Simulation summary

compound, space group, case, theory, computed E_gap [eV]
Zn2Ag2Sr3P4, P-3m1, +2.4% biaxial strain in the (10-10) plane, LDA, 0.00
Ta5V3, P4/mmm, +2% biaxial strain in the (001) plane, OFR2, 0.00
C20H10N4O2, P-1, at 2 GPa, M08-SO, 4.06
Cd6S2Se3Te, Pm, -1.6% uniaxial strain along [001], GLLB-SC, 1.16
C4H3Cl2NS, P21/c, at 6 GPa, HSE06+D3(BJ), 3.67
K2SnSeTe, P21/m, -, PBEsol, 0.81
Sr2MgH6, P-3m1, +2% uniaxial strain along [11-20], r2SCAN, 3.20
Zn3HgS4, P-43m, P-43m order, HSE06, 2.38
Zn2Pb2SeTe3, P-4m2, on the lattice of Cd2Zn2SeTe3, GW (G0W0@HSE06), 0.53
MoV2O8, Cmm2, -1.5% uniaxial strain along [100], HSE06, 2.14
Cu2STe, I-42d, -, HSE06, 0.00
Ni2La3O6, I4/mmm, -1.2% biaxial strain in the (001) plane, PBEsol, 0.00
Cu2RuIr3, P4mm, on the lattice of Ir3NiCu2, BEEF-vdW, 0.00
AlZr3N, Cmcm, +1.5% uniaxial strain along [001], r2SCAN, 0.00
SnGe2SiSe8, P-4, +1% biaxial strain in the (100) plane, LAK, 2.42
GeZrO3, Pm-3m, -, HSEsol, 2.47